Calculated properties

| Compound | Symmetry | Case | Theory | Remark | Result |
|---|---|---|---|---|---|
| added In atom in organosilicate glass (SiCOH), methyl-to-silicon ratio 2:3 | - | charge +2, Fermi level at mid-gap, mean over cells' lowest sites | r2SCAN+rVV10 on r2SCAN geometries | not checked against measurements; the glass is a bond-switching model | solution energy (against bulk In) 4.22 eV; solution energy (against a free In atom) 1.58 eV |
| gas-phase reaction La(hmds)3 → La(hmds)2 + hmds | - | hmds: bis(trimethylsilyl)amido | a collision-limit estimate on r2SCAN-D4//PBE0-D3(BJ) | not checked against measurements | log10 of an upper bound on the high-pressure rate constant in s⁻¹ (200 °C) -28.7; log10 of an upper bound on the high-pressure rate constant in s⁻¹ (300 °C) -19.7; log10 of an upper bound on the high-pressure rate constant in s⁻¹ (400 °C) -13.4 |
| SiCl3CH3 adsorbed on the Ir(111) surface | - | - | RPBE//rev-vdW-DF2 | the same calculation in rev-vdW-DF2 missed its lab check | adsorption energy (negative if bound) 0.45 eV; formation energy (against CH4(g), SiH4(g), HCl(g) and H2(g)) -1.52 eV |
| the gas-phase dissociation FeBr(CO)2 → Fe(CO)2 + Br | - | - | PBE0-D3(BJ)//ωB97X-D3(BJ) | not checked against measurements; the double hybrid and the other functionals disagree; a ground state's spin is unsure | bond dissociation energy at 0 K 3.70 eV |
| Nb | Im-3m | coherent twin boundary on (112), after sliding sideways from the ideal structure, under 3% tensile strain along the plane's normal, counting the work against that constant stress | LDA on r2SCAN geometries | not checked against measurements | fault energy 259 mJ/m² |
| fluorinated m-HfO2(-111) with 18.3 F/nm² | - | ligand transfer F* + HCOOH → HCOO* + HF, which hands HCOO to a top Hf atom (originally bonded to 5 F and 3 O), 1.31 nm² cell | HSE06-D3(BJ)//r2SCAN+rVV10 | r2SCAN+rVV10 missed its lab check on barriers; the product has a lower form; the saddle may be that of another motion; the starting site has a lower form; the surface is metastable, as it has a lower form | overall barrier (largest rise from any state to a later one, desorption included) 1.75 eV |
| gas-phase reaction HfCpCl3 + SiH(OSiH3)3 → HfHCl3 + Si(OSiH3)3(cyclo[CHCHCHCHCH]) | - | second reactant: a molecular model of a hydride; surface modeled: silica | transition-state theory with Eckart tunneling on r2SCAN-D4//ωB97X-D3(BJ) | not checked against measurements; another of the model's groups binds in the highest saddle, which may lie too low | log10 of the rate constant in cm³ molecule⁻¹ s⁻¹ (100 °C, high-pressure limit) -35.5; log10 of the rate constant in cm³ molecule⁻¹ s⁻¹ (200 °C, high-pressure limit) -31.6; log10 of the rate constant in cm³ molecule⁻¹ s⁻¹ (300 °C, high-pressure limit) -29.0; log10 of the rate constant in cm³ molecule⁻¹ s⁻¹ (400 °C, high-pressure limit) -27.2 |
| α-cristobalite SiO2(101) with a single-silanol density of 4.9 × 10^14 cm⁻² | - | etch step (*CH2)2(*O)SiF + H(g) → (*CH2)(*O)SiHF + *CH2• (H• breaking the Si-C back bond, from the Si side; CH2 in place of two of the site's O neighbours), 1.63 nm² cell | ωB97M-V//r2SCAN+rVV10 | r2SCAN+rVV10 missed its lab check on barriers; semilocal DFT tends to lower or remove radicals' barriers | activation barrier (from the adsorbed state) 0.81 eV; transition-state energy (relative to the separated reactants) 0.86 eV; reverse barrier 0.64 eV; overall barrier (largest rise from any state to a later one) 0.86 eV |